{"formula": "Ge5SnTe6", "sg": "Cm, No. 8", "case": "neutral tin-on-tellurium antisite defect (Sn_Te) (site 5 of 6), 36-atom cell, from the pure elements", "xc": "r²SCAN", "defect formation enthalpy ΔHf [eV]": 1.40}
{"formula": "BaSr2Au6", "sg": "P6/mmm", "xc": "PBEsol", "bulk modulus [GPa]": 58}
{"formula": "CGe2Si2(010) slab", "sg": "Cm, No. 8", "case": "3.6 Å film", "xc": "vdW-DF3-opt1", "remark": "doubtful: it includes the strain energy of another functional's geometry", "E_surf [J m-2]": 1.04}
{"formula": "Mg12In3Ga", "sg": "P4/mmm", "case": "Al substituting for Mg (site 4 of 5), 1 in 48", "xc": "r²SCAN", "unit-cell parameter a [Å]": 4.396, "c lattice constant [Å]": 17.88, "avg. dopant–NN distance (12 neighbors) [Å]": 3.108, "ΔV/V (per-atom volumes) [%]": -0.419}
{"formula": "Pd4PtZr", "sg": "F-43m, No. 216", "xc": "r²SCAN", "cell volume per atom [Å³/atom]": 16.2}
{"formula": "Fe2Ni5Pt", "sg": "Cmmm, No. 65", "xc": "SevenNet-l3i5 (machine-learned potential)", "bulk modulus [GPa]": 186}
{"formula": "Ti8ZnSb2", "sg": "P-1", "case": "neutral Ti vacancy (site 3 of 4), 33-atom cell, from the pure elements", "xc": "HSE06", "remark": "doubtful: it includes the strain energy of another functional's geometry", "defect formation enthalpy ΔHf [eV]": 1.79}
{"formula": "ordered Sc0.25In0.375Ga0.375N", "sg": "Cm, No. 8", "case": "neutral vacancy on the indium sublattice (V_In) (site 2 of 3), 32-atom cell, from the pure elements", "xc": "r²SCAN", "defect formation enthalpy ΔHf [eV]": 6.03}
{"formula": "B4CoNi8Pd2Pt", "sg": "Cm, No. 8", "xc": "HSE03", "calculated bandgap [eV]": 0.00}
{"formula": "AlY8(110) slab", "sg": "I4/mmm, No. 139", "case": "22.1 Å film", "xc": "rMS-RPBEl", "average DOS within approximately ±0.2 eV of the Fermi level [states/eV per atom]": 1.754}
{"formula": "NiSiV", "sg": "P3m1, No. 156", "case": "tin atom occupying a silicon lattice site (Sn_Si) (next to 4 Ni and 6 V), 1 in 12", "xc": "r²SCAN", "remark": "doubtful", "substitutional energy [eV]": 1.13}
{"formula": "Si4TaW", "sg": "C2/m, No. 12", "case": "bismuth atom occupying a silicon lattice site (Bi_Si) (next to 5 Si, 4 Ta and 1 W), 1 in 24", "xc": "PBEsol", "substitutional energy [eV]": 3.34}
{"formula": "Cd2Hg2ZnS5", "sg": "I-4m2", "case": "(100) surface, 4.0 Å film", "xc": "HSEsol", "EA [eV]": 3.69}
{"formula": "CdY5", "sg": "P4/mmm, No. 123", "xc": "PET-MAD-S 1.6 (machine-learned potential)", "bulk modulus [GPa]": 41}
{"formula": "modified-fluorite ruthenium dioxide", "xc": "PBEsol+DMFT", "maximum long-time d-shell magnetic moment in the paramagnetic phase [μ_B]": 0.540, "highest instantaneous on-site magnetic moment of the d electrons [μ_B]": 1.678}
{"formula": "Ag2Cu2Ir2Ni", "sg": "Cm, No. 8", "xc": "MACE-MPA-0 (machine-learned potential)", "bulk modulus [GPa]": 163}
{"formula": "MoSiTi(10-10) slab", "sg": "P-62m, No. 189", "case": "17.8 Å film", "xc": "PBEsol", "vacuum work function [eV]": 4.31}
{"formula": "BaSi2Zn2(100) slab", "sg": "I4/mmm, No. 139", "case": "6.7 Å film", "xc": "HSE06", "average DOS within approximately ±0.2 eV of the Fermi level [states/eV per atom]": 0.249}
{"formula": "Ag4GeSb3Te8", "sg": "R-3m, No. 166", "case": "selenium atom occupying a tellurium lattice site (Se_Te) (next to 3 Ag and 3 Sb), 6.25% Se", "xc": "LDA", "average DOS within approximately ±0.4 eV of the Fermi level [states/eV per atom]": 0.307}
{"formula": "IrMnTiZn", "sg": "F-43m, No. 216", "xc": "PBEsol", "lowest zone-centre optic mode frequency (negative when imaginary) [cm^-1]": 174.4}
{"formula": "V4C3", "sg": "Cmmm", "case": "neutral C vacancy (site 1 of 2), 28-atom cell, V-rich", "xc": "PET-OMAD-S (machine-learned potential)", "defect formation enthalpy ΔHf [eV]": 0.82}
{"formula": "InNiO3", "sg": "R3c", "case": "Co substituting for Ni, 1 in 8", "xc": "HSE06", "calculated largest spacing between adjacent energy levels near the Fermi level [eV]": 0.290, "calculated energy gap between occupied and unoccupied states [eV]": 0.000, "maximum local spin moment [μ_B]": 1.397}
{"formula": "Hf2Ag5Au3", "sg": "Amm2", "xc": "PBEsol", "remark": "doubtful: it relaxed to a cell whose proportions differ from the given one's by over 8%", "average DOS within approximately ±0.4 eV of the Fermi level [states/eV per atom]": 0.483, "ΔE_mix vs. I4/mmm HfAu4 and I4/mmm HfAg4 [meV per atom]": -1.337}
{"formula": "ordered In0.5Ga0.5S0.5Se0.5(100) slab", "sg": "Pmn21, No. 31", "case": "9.7 Å film", "xc": "r²SCAN", "EA [eV]": 3.99}